Computed values

r²SCAN gives MgAg4Ga3 in C2/m, no. 12 an interband imaginary permittivity ε″ at 3 eV of 6.4 and an interband imaginary permittivity ε″ at 5 eV of 3.4. r²SCAN gives LaZrAsO in P4/nmm an interband imaginary permittivity ε″ at 3 eV of 8.6 and an interband imaginary permittivity ε″ at 5 eV of 9.1. r²SCAN predicts that BaCuAuGe2 in I-4m2, no. 119 has an interband imaginary permittivity ε″ at 0.5 eV of 28, an interband imaginary permittivity ε″ at 0.75 eV of 15, an interband imaginary permittivity ε″ at 1 eV of 12, an interband imaginary permittivity ε″ at 1.25 eV of 8.9, an interband imaginary permittivity ε″ at 1.5 eV of 7.9 and an interband imaginary permittivity ε″ at 2 eV of 14. r²SCAN gives Sc4CPS2 in P2/m, no. 10 an interband imaginary permittivity ε″ at 0.5 eV of 1.6, an interband imaginary permittivity ε″ at 0.75 eV of 2.0, an interband imaginary permittivity ε″ at 1 eV of 0.97, an interband imaginary permittivity ε″ at 1.25 eV of 0.65, an interband imaginary permittivity ε″ at 1.5 eV of 0.76 and an interband imaginary permittivity ε″ at 2 eV of 7.0. r²SCAN gives Ba4CaNb3O12 in Im-3m, no. 229 an interband imaginary permittivity ε″ at 0.5 eV of 0.23, an interband imaginary permittivity ε″ at 0.75 eV of 0.00, an interband imaginary permittivity ε″ at 1 eV of 0.06, an interband imaginary permittivity ε″ at 1.25 eV of 0.97, an interband imaginary permittivity ε″ at 1.5 eV of 0.97 and an interband imaginary permittivity ε″ at 2 eV of 0.03. r²SCAN gives AgAu3Zn5 in P6_3/mcm, no. 193 an interband imaginary permittivity ε″ at 3 eV of 7.7 and an interband imaginary permittivity ε″ at 5 eV of 3.1. r²SCAN gives MgHfZr in I4mm an interband imaginary permittivity ε″ at 3 eV of 18 and an interband imaginary permittivity ε″ at 5 eV of 7.6. r²SCAN gives NbVNi in Imma, no. 74 an interband imaginary permittivity ε″ at 3 eV of 22 and an interband imaginary permittivity ε″ at 5 eV of 11. r²SCAN gives Nb5Rh4Zn in P4/mmm, no. 123 an interband imaginary permittivity ε″ at 0.5 eV of 110, an interband imaginary permittivity ε″ at 0.75 eV of 52, an interband imaginary permittivity ε″ at 1 eV of 28, an interband imaginary permittivity ε″ at 1.25 eV of 23, an interband imaginary permittivity ε″ at 1.5 eV of 25 and an interband imaginary permittivity ε″ at 2 eV of 32. r²SCAN gives Y2CuAl in P4/mmm, no. 123 an interband imaginary permittivity ε″ at 3 eV of 13 and an interband imaginary permittivity ε″ at 5 eV of 7.0. r²SCAN gives LaSc2O4 in Cmcm, no. 63 an interband imaginary permittivity ε″ at 0.5 eV of 14, an interband imaginary permittivity ε″ at 0.75 eV of 11, an interband imaginary permittivity ε″ at 1 eV of 9.4, an interband imaginary permittivity ε″ at 1.25 eV of 4.8, an interband imaginary permittivity ε″ at 1.5 eV of 2.4 and an interband imaginary permittivity ε″ at 2 eV of 0.82. r2SCAN+rVV10 predicts that Hg2GePo4 in I-4, no. 82 has an interband imaginary permittivity ε″ at 0.5 eV of 4.0, an interband imaginary permittivity ε″ at 0.75 eV of 4.4, an interband imaginary permittivity ε″ at 1 eV of 7.7, an interband imaginary permittivity ε″ at 1.25 eV of 18, an interband imaginary permittivity ε″ at 1.5 eV of 19 and an interband imaginary permittivity ε″ at 2 eV of 17. r²SCAN predicts that Sr2Pt8P in Amm2, no. 38 has an interband imaginary permittivity ε″ at 0.5 eV of 79, an interband imaginary permittivity ε″ at 0.75 eV of 48, an interband imaginary permittivity ε″ at 1 eV of 43, an interband imaginary permittivity ε″ at 1.25 eV of 37, an interband imaginary permittivity ε″ at 1.5 eV of 29 and an interband imaginary permittivity ε″ at 2 eV of 23. r²SCAN predicts that Ta4GaC2S in P-6m2, no. 187 has an interband imaginary permittivity ε″ at 3 eV of 13 and an interband imaginary permittivity ε″ at 5 eV of 10. r²SCAN gives SrIn2 in Imma, no. 74 an interband imaginary permittivity ε″ at 3 eV of 14 and an interband imaginary permittivity ε″ at 5 eV of 3.4. r²SCAN predicts that Y3CuGa3Ge2 in P-62m has an interband imaginary permittivity ε″ at 3 eV of 19 and an interband imaginary permittivity ε″ at 5 eV of 6.9.